First-principles data

formula  functional  remark  result
reaction 2 Ru(CO)5(g) + 3 SiH4(g) → Ru2Si3(s) + 10 CO(g) + 6 H2(g)  ωB97M(2) with measured sublimation enthalpies and rev-vdW-DF2's formation energy of the solid  the same calculation in ωB97M-V missed its lab check  reaction enthalpy at 298 K 1.06 eV
the reaction CH3CHNCH3* → CH3CNCH3* + H* on Al/Ir-terminated IrAl(110)  harmonic transition-state theory on RPBE//rev-vdW-DF2  -  log10 of the forward rate constant in s⁻¹ (200 °C) 10.0; log10 of the forward rate constant in s⁻¹ (300 °C) 10.7; log10 of the forward rate constant in s⁻¹ (400 °C) 11.2; log10 of the backward rate constant in s⁻¹ (300 °C, per site at unit coverages) 2.4; log10 of the reaction probability per collision from the gas (300 °C) -6.5